{"compound": "gaseous Fe(C2Me2)(CO)3⁻", "system": "doublet, anion of: (2-butyne)tricarbonyliron", "method": "ωB97X-D3(BJ)", "lowest Hirshfeld spin population among the carbonyl ligands": -0.02, "maximum Hirshfeld spin population on a single CO ligand": -0.01}
{"compound": "gaseous RuBr2(CO)3⁻", "system": "doublet, anion of: dibromotricarbonylruthenium", "method": "ωB97X-D3(BJ)", "lowest Hirshfeld spin population among the carbonyl ligands": 0.08, "maximum Hirshfeld spin population on a single CO ligand": 0.12}